r²SCAN+rVV10 run on bond-switching model of amorphous SiO2 at normal density, one Ar atom, in the ring of 7 Si and 7 O forming one cell's limiting constriction, whose centre lies 2.33 Å from the nearest atom of the undistorted network, shortest contact 2.58 Å for Ar···O (remark: this method missed its lab check on average over such films; the glass is a bond-switching model) finished: permeation barrier (highest point on the lowest-barrier path through the glass, relative to the free gas) = 0.86 eV, ETS − E_min for diffusion (TS: highest point of the easiest path through the glass, min: lowest-energy site) = 1.13 eV, zero-point energy (ZPE) correction to the energy barrier for permeation = 0.03 eV
HSE06-D3(BJ)//r²SCAN+rVV10 run on β-Ga2O3(010), hydroxylated, terminal OH 5.8 nm⁻², bridging OH 5.8 nm⁻², reaction O-H* + AlMe2(OiPr) → O-AlMe(OiPr)* + CH4 (first ligand exchange), surface supercell of 1.37 nm² (remark: r2SCAN+rVV10 missed its lab check on barriers) finished: ΔE‡ (from the adsorbed state) = 0.70 eV, ETS relative to separated reactants = -1.46 eV, reverse barrier from the adsorbed products = 2.27 eV
HSE06 (partly with r²SCAN force constants) + T-matrix and Boltzmann transport run on cubic InP [No. 216], sulfur dopant on a phosphorus site (S_{P}), 1×10²⁰ cm⁻³ of defects in the +1 charge state, neglecting phonon-carrier scattering (remark: the same calculation in r2SCAN missed its lab check on dopants that give free carriers; the defect's scattering is probably a little low) finished: phonon thermal conductivity degradation (T = 300 K) = 30 %, 300 K thermal resistivity rise due to defects = 5.9 m K/kW
rev-vdW-DF2 run on Ni on Te's site in free-standing monolayer 2H-MoTe2 (remark: such values missed their lab check) finished: donor level (+/0) above Ev = -0.18 eV, donor level (+/0) below Ec = 1.29 eV, vacuum-aligned ε(+1/0) = -5.26 eV, acceptor level (0/-) above Ev = 1.02 eV, acceptor level (0/-) below Ec = 0.09 eV, vacuum-aligned ε(0/-1) = -4.06 eV
ωB97M-V/C-PCM//B3LYP-D4 run on the aqueous cleavage of the Zr-O bond of Zr(OH)2F-OZr(OH)3 (a cluster model of ZrO2) by H2O2 (keeping its O-O bond), 3 further explicit waters, etchant at 1 mol/L, an alternative to the lowest path found, a path on which the metal first binds the new group (remark: this method missed its lab check; rough, as a constrained structure stands in for a saddle; the metal has fewer neighbors than in many solids, so may react far more easily than its film; the metal may hold too few waters; ωB97M-V's barriers on metals are below measured ones; forms with a further bridge, which can be much lower, were left out) finished: ΔG‡ at 25 °C (maximum rise in G from the reactants or any prior minimum) = 127.9 kJ mol⁻¹
LDA run on strontium-doped HfO2, antipolar orthorhombic phase (Pbca), 3.12% of cation sites doped, 1.56% of oxygen sites vacant as compensation, film constrained in plane to the (001) net of the polar phase, biaxially strained by -2%, own lowest-energy orientation, alloy modeled by one Hf31SrO63 SQS (remark: not checked against measurements) finished: energy relative to the polar o-phase (Pca2_1) film = -48.4 meV per formula unit
PBE0-D3(BJ) run on gas-phase reaction LuI3 → LuI2 + I (remark: not checked against measurements) finished: bond dissociation enthalpy at 298 K = 362.7 kJ mol⁻¹, molar reaction entropy Δ_rS_m at 298 K and 1 bar = 139 J/(mol K)
CCSD(T)//PBE0-D3(BJ) run on gas-phase reaction SiMe3(SiH3) → SiMe2(SiH3) + Me finished: bond dissociation enthalpy at 298 K = 367.1 kJ mol⁻¹